Simulation summary

* Sc6BiO12 in R-3, rhombohedral, neutral Sc monovacancy, 38 atoms per supercell, pure elements as reference: r2SCAN defect formation energy 12.83 eV
* Ti3W3Al2C4 in P3m1, neutral W vacancy (site 2 of 3), 48-atom cell, from the pure elements: r2SCAN+SOC (remark: doubtful: it includes the strain energy of another functional's geometry) defect formation energy 0.19 eV